HSE06-D3(BJ)//r²SCAN+rVV10 with a CCSD(T) cluster correction run on α-cristobalite SiO2(101) with 4.9 single silanols per nm², reaction O-MoCl4* + SiH4 → O-MoHCl3* + SiH3Cl (ligand swap with a co-reactant; following O-H* + MoCl5 → O-MoCl4* + HCl; the grafted Mo is bonded to one O of the surface), 1.63 nm² cell (remark: not checked against measurements) finished: precursor-state adsorption energy before reaction (negative = bound) = -0.19 eV, ΔE_rxn from the separated reactants to the separated products = -0.07 eV, ΔE_rxn from the separated reactants to the adsorbed products, prior to desorption = -0.53 eV, E_des (product) = 0.47 eV
rev-vdW-DF2//r²SCAN+rVV10 run on otherwise H-saturated Si(110), reaction In(CH3)3(g) → In(CH3)2* + CH3* (dissociative adsorption) at two bonded surface atoms (bare Si and bare Si), lateral cell area of 1.25 nm² (remark: not checked against measurements) finished: precursor-state adsorption energy before reaction (negative = bound) = -0.74 eV, energy of the product relative to the separated reactants = -2.98 eV
RPBE//r²SCAN+rVV10 run on β-Si3N4(0001) with 6.0 NH2 and 6.0 NH per nm², etch step (*N)2SnF2 + HCl(g) → (*N)SnClF2 + *NH (HCl breaking the Sn-N back bond; once the site has reacted with 1 HF; Sn in place of the reacting Si atom; the site also has a dative bond to *NH2), 1.50 nm² cell (remark: not checked against measurements; a lower adsorbed state, with the proton already passed, may exist; a proton is already shared or passed in the adsorbed state) finished: adsorption energy of the pre-reaction complex (negative if exothermic) = -0.55 eV
rev-vdW-DF2//r²SCAN+rVV10 run on H-terminated Si(001)-(2×1), reaction SiHCl3(g) + H* → SiHCl2* + HCl(g) (exchange with a surface group; the two bonds swap partners) at a surface Ge atom next to Ge, lateral cell area of 2.36 nm² (remark: not checked against measurements) finished: precursor-state adsorption energy before reaction (negative = bound) = -0.30 eV, ΔE_rxn from the separated reactants to the separated products = 0.38 eV, ΔE_rxn from the separated reactants to the adsorbed products, prior to desorption = 0.24 eV, E_des (product) = 0.13 eV